compound; space group; system; method; remark; result; measured
SrCa₂Pd₂; No. 127; (100) facet, film thickness 3.9 Å; PBEsol; doubtful; E_vac − EF 2.47 eV; -
BaNiZnAs2; I-4m2; (100) surface, 6.1 Å film; vdW-DF3-opt1; doubtful: it includes the strain energy of another functional's geometry; surface energy 0.93 J/m^2; -
Co₅Ga; No. 12; -; LDA; -; "density of states N(E) averaged over approximately EF ± 0.4 eV 1.293 states/eV per atom; spin polarization near EF -50.83 %; maximum spin magnetic moment on a single atom 1.458 μ_B"; -
Si₄C; No. 44; bismuth on the silicon site (site 2 of 5), sublattice concentration 1/40; PBEsol; doubtful: it relaxed to a cell whose proportions differ from the given one's by over 8%; ΔE_sub 3.09 eV; -
Ru2CoAl3; I4/mmm; -; SevenNet-0 (machine-learned potential); -; "second-order elastic constant C44 69.01 GPa; Voigt-Reuss-Hill Poisson ratio ν_VRH 0.356"; -
Ga3PAs2; C2221; neutral As-on-Ga antisite (next to 2 As and 2 P), 24-atom cell; r2SCAN; -; "avg. 1NN radial relaxation around the defect (+ outward, − inward) 0.132 Å; max. displacement of host atoms 0.233 Å"; -
Ca3Mg2Ag; P4/mmm; (110) surface, 7.9 Å film; HSE06; -; E_vac − EF 2.88 eV; -
MgLaSn; No. 194; neutral lanthanum-site vacancy (site 1 of 2), cell size N_atoms = 36; r2SCAN-L; -; density of states N(E) averaged over approximately EF ± 0.4 eV 0.577 states/eV per atom; -
CsKAgSb; No. 40; -; MS-B86bl; -; electron band mass 0.64 m_0; -
2H delafossite AgAlO₂; -; copper on the silver site, sublattice concentration 1/8; vdW-DF3-opt2; -; ΔE_sub -0.20 eV; -
Mg₃N₂; No. 206; beryllium on the magnesium site, sublattice concentration 1/24; HSE06; -; "calculated largest energy gap near the Fermi level 2.615 eV; calculated occupied-unoccupied gap 2.615 eV"; undoped Mg3N2 (anti-bixbyite, Ia-3): band gap 2.8 eV
MgHgZn₂Te₂Se₂; No. 1; -; HSE06; -; "Voigt–Reuss–Hill shear modulus 20.12 GPa; modulus of elasticity (Hill average) 53.01 GPa; mixing energy relative to MgHgZn₂Te₄ and MgHgZn₂Se₄ in the I-4 structure 10.18 meV atom⁻¹; Voigt-Reuss-Hill Poisson ratio ν_VRH 0.318; longitudinal sound velocity vl (polycrystalline) 3.657 km s⁻¹; polycrystalline transverse sound velocity 1.891 km s⁻¹"; -
Sc₂CuSe; No. 11; nitrogen on the selenium site, sublattice concentration 1/8; BEEF-vdW; -; density of states N(E) averaged over approximately EF ± 0.4 eV 0.727 states/eV per atom; -
ordered Mg₀.₅Hg₀.₅Te; No. 31; -; mBEEF; -; calculated energy band gap 0.86 eV; -
Ag₂ZnSiS₄; No. 31; (010) facet, film thickness 13.8 Å; r2SCAN+SOC; -; ionization potential 5.47 eV; -
Rb₂SrSe₂O₈; No. 166; -; PBEsol; -; cell volume per atom 16.1 Å³/atom; -